{"compound": "K3BC2N2", "space_group": "I4/mmm", "method": "r²SCAN", "electronic permittivity": 3.58}
{"compound": "AlAs", "method": "r2SCAN+rVV10", "net moment [μB/atom]": 0.00}
{"compound": "ZrO(C4O4)", "space_group": "P4/m", "method": "r²SCAN", "remark": "without LO-TO splitting", "top optical phonon [cm-1]": 1872}
{"compound": "Ca2TlPb", "space_group": "Fm-3m", "method": "isotropic Eliashberg theory in PBEsol", "superconducting temperature by isotropic Eliashberg theory [K]": 0.5}
{"compound": "Rb4Ta3SbO12", "space_group": "Pm", "method": "r²SCAN", "energy of formation [eV/atom]": -2.54}
{"compound": "LiVO3", "space_group": "R3c", "method": "r2SCAN+rVV10", "lowest optical vibration [cm⁻¹]": 188, "highest vibration at Γ, with the longitudinal shift [cm⁻¹]": 933}
{"compound": "V2O5", "space_group": "P1", "method": "r²SCAN", "net moment [μB/atom]": 0.00}
{"compound": "BaAgF5", "space_group": "I-4m2", "method": "HSE06", "theoretical least direct gap [eV]": 1.88}
{"compound": "antiperovskite Ho3AlC", "method": "r²SCAN", "remark": "4f moments left out", "net moment [μB/atom]": 0.00}
{"compound": "RbNbMoO6", "space_group": "R3m", "method": "r²SCAN", "density [g/cm³]": 4.85, "energy above competing phases [meV/atom]": 116, "cohesive energy [eV/atom]": 5.70}
{"compound": "LiNi2FeO4", "space_group": "I4/mmm", "method": "a learned potential, at 300 K with vibrations, on a structure that the potential relaxed and DFT didn't", "volume at 300 K with vibrations by a learned potential [Å³ per atom]": 8.96}
{"compound": "NiAs-type LaI", "method": "r²SCAN", "rise of the phonon-limited resistivity with temperature at 300 K in r2SCAN [% per K]": 0.34}